PBEsol+U predicts that a neutral V_Zn center in tetragonal Mg3ZnO4 in P-42m, tetragonal (under -1% of biaxial strain in the (001) plane, 32-atom cell) has a total magnetization of the cell of 2 μ_B and a largest single-site spin moment (m_max) of 0.333 μ_B.
DFT (PBEsol) gives an Ag_Si center in cubic hafnium orthosilicate in F-43m, cubic (1 in 4) a total magnetization of the cell of 1 μ_B and a largest single-site spin moment (m_max) of 0.176 μ_B.